DFT results

TiRhAl5 (P4/mmm)
functional: r2SCAN
depth of absorption at 30.4 nm by TDDFT: 28.7 nm
depth of absorption at 58.4 nm by TDDFT: 36.0 nm
reflectance at 30.4 nm by TDDFT: 0.27 %
reflectance at 58.4 nm by TDDFT: 4.7 %

Hf2CSb (P63/mmc, hexagonal)
functional: PBEsol
shear modulus: 67 GPa
Young's modulus: 176 GPa

MgIn2SnAs4 (I-42m, tetragonal)
functional: AMSET without the carriers' screening of phonons (r2SCAN's bands fitted to HSE06's, with spin-orbit coupling)
mobility of holes at 900 K by AMSET: 34 cm²/(V s)
peak power factor with holes at 900 K by AMSET: 37.6 μW/(cm K²)
Seebeck coefficient with 10¹⁹ holes per cm³ at 900 K by AMSET: 449 μV/K
peak figure of merit with holes at 900 K for an assumed lattice: 1.42
mobility of holes at 900 K by AMSET along the second-best axis: 33 cm²/(V s)
rate at which polar phonons scatter holes in the pure crystal at 900 K: 76.0 per ps

Nb4W2Mo3 (P-3m1, trigonal)
functional: r2SCAN
volume: 17 Å³ per atom

NbCoSn half-Heusler
functional: r2SCAN
remark: without LO-TO splitting
highest zone-center phonon: 254 cm⁻¹

Ni2ZnSi2 (P-3m1)
functional: Meep, on r2SCAN
contrast of the mask's dense lines: 92.8 %
mask's difference in best focus between two pitches: 7.1 nm

Ba2P2Se6 (P21/c, monoclinic)
functional: r2SCAN
electronic permittivity by r2SCAN: 5.41

CuCdAlS3 (C2221, orthorhombic)
functional: r2SCAN
shear modulus: 27 GPa
Young's modulus: 74 GPa